First-principles data

Task: estimate the rSCAN result for cubic SnHg3S4 in P-43m (remark: doubtful: it includes the strain energy of another functional's geometry).
Answer: enthalpy of formation -0.22 eV per atom

Task: estimate the PBEsol+DMFT result for Ca2Ni3As in R-3m.
Answer: computed band gap 0.00 eV